At the r2SCAN on HSE06 geometries level, the (P_Si + v_C) complex in 3C-CSi (3C polytype, charge +2, spin 1/2, about C3v symmetry, nucleus: Si with 4 C at 1.88 to 1.91 Å, 6.27 Å from the atom with the most spin, mean of 3 alike) (remark: the isotropic part lacks core polarization) shows an isotropic ²⁹Si hyperfine coupling a of -4.19 MHz and an axial ²⁹Si hyperfine coupling b (A∥ = a + 2b) of -0.80 MHz.

At the PBEsol on HSE06 geometries level, a Cu_i center in c-Si (charge 0, spin 1/2, about Td symmetry, nucleus: Si with 4 Si at 2.36 Å, 7.09 Å from the atom with the most spin, mean of 4 alike) (remark: probably depends on the cell's size; rough, as it's sensitive to the k-mesh; the isotropic part lacks core polarization) shows an isotropic ²⁹Si hyperfine coupling a of -6.19 MHz and an axial ²⁹Si hyperfine coupling b (A∥ = a + 2b) of -0.06 MHz.